{"compound": "orthorhombic La4Ti2Zn2Bi3AsO4", "space_group": "#42", "method": "HSE", "remark": "doubtful: it includes the strain energy of another functional's geometry", "formation energy [eV/atom]": -1.81}
{"compound": "tetragonal AgCu5", "space_group": "#123", "method": "GGA-PBEsol", "bulk modulus [GPa]": 156}